We ran B3LYP-D4/C-PCM on Ga–N bond cleavage in Ga(OH)₂(H₂O)-NHGa(OH)₂(H₂O) (a cluster model of GaN) by Cl⁻ in aqueous solution (3 additional explicit H₂O, etchant at 1 mol L⁻¹, path starting with binding of the new group at the metal center) (remark: this method missed its lab check; the metal has fewer neighbors than in many solids, so may react far more easily than its film; the metal may hold too few waters; ωB97M-V's barriers on metals are below measured ones; forms with a further bridge, which can be much lower, were left out) and found that its Gibbs free energy increase at 25 °C between the two points that define the ωB97M-V barrier is 55.2 kJ/mol.

When the cleavage of the Si–O bond by H₂O₂ (O–O bond retained) in water for the Si(OSiH₃)₃-OH cluster model of SiO₂ (3 additional explicit water molecules, 1 M etchant, associative mechanism) is calculated with B3LYP-D4/C-PCM (remark: this method missed its lab check), the Gibbs free energy increase at 25 °C between the two points that define the ωB97M-V barrier is 90.1 kJ/mol.

When the aqueous cleavage of the Si-O bond of Si(C3H7)(OH)2-OSiH3 (a cluster model of a low-k film or a silane's monolayer) by water (in neat water with 3 additional explicit waters, associative route) is calculated with B3LYP-D4/C-PCM (remark: this method missed its lab check), the Gibbs free energy increase at 25 °C between the two points that define the ωB97M-V barrier is 122.6 kJ/mol.

When the aqueous cleavage of the Si-H bond of Si-H on the dimer of a nine-atom cage cut from Si(100) and capped with H (a cluster model of silicon) by OH⁻ (3 further explicit waters, etchant at 1 mol/L, associative path) is calculated with B3LYP-D4/C-PCM (remark: this method missed its lab check), the Gibbs free energy increase at 25 °C between the two points that define the ωB97M-V barrier is 95.0 kJ/mol.

We ran B3LYP-D4/C-PCM on Si–N scission by H2O (aq, H₃PO₄-assisted) at corner SiH-NH of cage Si₄(NH)₆ (Si3N4 cluster model, H at other corners) (3 additional explicit water molecules, 1 M etchant, associative mechanism) (remark: this method missed its lab check; rough, as its top isn't a saddle; ωB97M-V's Si-N barriers are far below those from measured etch rates) and found that its Gibbs free energy increase at 25 °C between the two points that define the ωB97M-V barrier is 17.7 kJ/mol.

When the aqueous oxidation of the Si-Si bond of SiH(OH)-SiH2 in the ring SiH(OH)(SiH2)4 (a cluster model of amorphous silicon) by HO2⁻ (microsolvated by 3 additional H2O, c(etchant) = 1 mol/L, oxidation in multiple steps) is calculated with B3LYP-D4/C-PCM (remark: this method missed its lab check), the Gibbs free energy increase at 25 °C between the two points that define the ωB97M-V barrier is 42.0 kJ/mol.

We ran B3LYP-D4/C-PCM on the aqueous In(OH)F(H₂O)-OIn(OH)₂(H₂O) + HF₂⁻ reaction (In–O cleavage, In₂O₃ cluster model) (3 additional explicit H₂O, etchant at 1 mol L⁻¹, path starting with binding of the new group at the metal center) (remark: this method missed its lab check; rough, as its top isn't a saddle; the metal has fewer neighbors than in many solids, so may react far more easily than its film; the metal may hold too few waters; ωB97M-V's barriers on metals are below measured ones; forms with a further bridge, which can be much lower, were left out) and found that its Gibbs free energy increase at 25 °C between the two points that define the ωB97M-V barrier is 32.3 kJ/mol.

We ran B3LYP-D4/C-PCM on wet-chemical Ge-H bond oxidation by aqueous H₂O₂ in a Ge(SiH₃)₃-H cluster representing SiGe (3 additional explicit water molecules, 1 M etchant, single-step oxidation) (remark: this method missed its lab check; B3LYP-D4 and ωB97M-V disagree, so the saddle may be misplaced; ωB97M-V's barriers for Ge and SiGe are far above those from measured etch rates) and found that its Gibbs free energy increase at 25 °C between the two points that define the ωB97M-V barrier is 116.0 kJ/mol.

When the breaking of the B-O bond of [BF(OH)₂-OH]⁻ with HF as the aqueous etchant (microsolvated by 3 additional H2O, c(etchant) = 1 mol/L, dissociative path) is calculated with B3LYP-D4/C-PCM (remark: this method missed its lab check), the Gibbs free energy increase at 25 °C between the two points that define the ωB97M-V barrier is 35.7 kJ/mol.

We ran B3LYP-D4/C-PCM on the aqueous cleavage of the Si-H bond of Si(GeH3)(SiH3)2-H (a cluster model of SiGe) by water (3 further explicit waters, in pure water, associative path) (remark: this method missed its lab check) and found that its Gibbs free energy increase at 25 °C between the two points that define the ωB97M-V barrier is 150.6 kJ/mol.

When the aqueous InCl₂(H₂O)-SbH₂ + OH⁻ reaction (In–Sb cleavage, InSb cluster model) (explicit solvation by 3 extra waters, 1 molar etchant, hydrolytic mechanism) is calculated with B3LYP-D4/C-PCM (remark: this method missed its lab check; the metal has fewer neighbors than in many solids, so may react far more easily than its film; the metal may hold too few waters; ωB97M-V's barriers on metals are below measured ones), the Gibbs free energy increase at 25 °C between the two points that define the ωB97M-V barrier is 142.2 kJ/mol.

We ran B3LYP-D4/C-PCM on the Nb-N bond-breaking reaction in wet etching of an oxidized niobium nitride surface (modeled as the cluster NbO(OH)₂-NHNbO(OH)₂) by aqueous HCl (1 M pre-complexed etchant, +3 explicit H2O, new metal-ligand bond forms first) (remark: this method missed its lab check; rough, as its top isn't a saddle; the metal has fewer neighbors than in many solids, so may react far more easily than its film; the metal may hold too few waters; ωB97M-V's barriers on metals are below measured ones; forms with a further bridge, which can be much lower, were left out) and found that its Gibbs free energy increase at 25 °C between the two points that define the ωB97M-V barrier is 19.8 kJ/mol.

We ran B3LYP-D4/C-PCM on the aqueous oxidation of the Ge-Ge bond of GeH2(OH)-GeH3 (a cluster model of germanium) by HO2⁻ (3 further explicit waters, etchant at 1 mol/L, one-step oxidation) (remark: this method missed its lab check; ωB97M-V's barriers for Ge and SiGe are far above those from measured etch rates) and found that its Gibbs free energy increase at 25 °C between the two points that define the ωB97M-V barrier is 75.9 kJ/mol.

When the aqueous cleavage of the Si-O bond of Si(CH3)3-OSi(OH)3 (a cluster model of a silylated oxide or low-k film) by HCl (microsolvated by 3 additional H2O, c(preassociated etchant) = 1 mol/L, direct path without an adduct) is calculated with B3LYP-D4/C-PCM (remark: this method missed its lab check), the Gibbs free energy increase at 25 °C between the two points that define the ωB97M-V barrier is 100.8 kJ/mol.

When Si(CH₃)(NH₂)₂–NHSiH₃ + H₃O⁺(aq) (Si–N acid hydrolysis, SiCN cluster model) (3 additional explicit water molecules, 1 M etchant, associative mechanism) is calculated with B3LYP-D4/C-PCM (remark: this method missed its lab check; probably overstates the barrier, as another protonated group would leave first; ωB97M-V's Si-N barriers are far below those from measured etch rates), the Gibbs free energy increase at 25 °C between the two points that define the ωB97M-V barrier is 64.6 kJ/mol.

We ran B3LYP-D4/C-PCM on H₃O⁺-mediated Si–N hydrolysis in the SiN_x cluster model Si(OH)₃-NH₂ in aqueous acid (no further explicit waters, etchant at 1 mol/L, associative path) (remark: this method missed its lab check; with so few waters the separated reactants lie too high, so the etchant seems too reactive; ωB97M-V's Si-N barriers are far below those from measured etch rates) and found that its Gibbs free energy increase at 25 °C between the two points that define the ωB97M-V barrier is 83.0 kJ/mol.

We ran B3LYP-D4/C-PCM on the H₂PO₄⁻-induced splitting of the Si–N bond of the water-solvated silicon nitride cluster Si(OH)₃-N(SiH₃)₂ (3 additional explicit water molecules, 1 M etchant, associative mechanism) (remark: this method missed its lab check; ωB97M-V's Si-N barriers are far below those from measured etch rates) and found that its Gibbs free energy increase at 25 °C between the two points that define the ωB97M-V barrier is 69.3 kJ/mol.

When the rupture of the Si–N linkage of Si(NH₂)(OH)₂–NH₂ (a molecular model of silicon nitride) by HF and H₃O⁺ acting together in water (associative reaction path, 1 M etchant as a preformed complex, 3 added explicit waters) is calculated with B3LYP-D4/C-PCM (remark: this method missed its lab check; ωB97M-V's Si-N barriers are far below those from measured etch rates), the Gibbs free energy increase at 25 °C between the two points that define the ωB97M-V barrier is 39.8 kJ/mol.

When the aqueous cleavage of the Si-O bond of Si(OH)2-O in the ring Si(OH)2O(SiH2O)4 (a cluster model of SiO2) by H3PO4 (3 additional explicit water molecules, 1 M etchant, associative mechanism) is calculated with B3LYP-D4/C-PCM (remark: this method missed its lab check), the Gibbs free energy increase at 25 °C between the two points that define the ωB97M-V barrier is 61.8 kJ/mol.

We ran B3LYP-D4/C-PCM on the aqueous cleavage of the Hf-O bond of Hf(OH)3-OAl(OH)2(H2O) (a cluster model of doped or mixed HfO2) by OH⁻ (explicit solvation by 3 extra waters, 1 molar etchant, hydrolytic mechanism) (remark: this method missed its lab check; the metal has fewer neighbors than in many solids, so may react far more easily than its film; the metal may hold too few waters; ωB97M-V's barriers on metals are below measured ones; forms with a further bridge, which can be much lower, were left out) and found that its Gibbs free energy increase at 25 °C between the two points that define the ωB97M-V barrier is 33.7 kJ/mol.

When the aqueous Ge–Si cleavage reaction between HF₂⁻ and Ge(OSiH₃)₃-SiH₃ (a molecular model of SiGe with a native oxide overlayer) (3 additional explicit water molecules, 1 M etchant, associative mechanism) is calculated with B3LYP-D4/C-PCM (remark: this method missed its lab check; B3LYP-D4 and ωB97M-V disagree, so the saddle may be misplaced; ωB97M-V's barriers for Ge and SiGe are far above those from measured etch rates), the Gibbs free energy increase at 25 °C between the two points that define the ωB97M-V barrier is 200.0 kJ/mol.

When the aqueous Hf(OH)₃-OHf(OH)₃ + OH⁻ reaction (Hf–O cleavage, HfO₂ cluster model) (explicit solvation by 4 extra waters, 1 molar etchant, hydrolytic mechanism) is calculated with B3LYP-D4/C-PCM (remark: this method missed its lab check; the metal has fewer neighbors than in many solids, so may react far more easily than its film; the metal may hold too few waters; ωB97M-V's barriers on metals are below measured ones; forms with a further bridge, which can be much lower, were left out), the Gibbs free energy increase at 25 °C between the two points that define the ωB97M-V barrier is 45.2 kJ/mol.

When the aqueous cleavage of the Sn-O bond of Sn(OH)3-OGa(OH)2(H2O) (a cluster model of an oxide of In, Ga, Zn or Sn, such as IGZO or ITO) by HF2⁻ (3 further explicit waters, etchant at 1 mol/L, a path on which the metal first binds the new group) is calculated with B3LYP-D4/C-PCM (remark: this method missed its lab check; the metal has fewer neighbors than in many solids, so may react far more easily than its film; the metal may hold too few waters; ωB97M-V's barriers on metals are below measured ones; forms with a further bridge, which can be much lower, were left out), the Gibbs free energy increase at 25 °C between the two points that define the ωB97M-V barrier is 42.2 kJ/mol.

When Si–O scission (cluster: Si(OSiH₃)₂(CH₃)-OSiH₃, model for: low-k OSG, etchant: H₂SO₄, solvent: water) (associative reaction path, 1 M etchant as a preformed complex, 3 added explicit waters) is calculated with B3LYP-D4/C-PCM (remark: this method missed its lab check), the Gibbs free energy increase at 25 °C between the two points that define the ωB97M-V barrier is 80.5 kJ/mol.